Calculated properties

(112) K₂C₂ surface (I4₁/acd, No. 142) by DFT (r2SCAN) → specific surface energy 0.21 J/m2